DFT results

Within PET-OMat-S (machine-learned potential), Gd2Au2GaBi (space group P-6m2, #187) is found to have a volume of 24 Å^3/atom.
Within PBE+D3(BJ), BiSbSeTe2 (space group Imm2, #44) is found to have an electronic density of states near the Fermi level (within about 0.2 eV) of 0.616 states/eV per atom.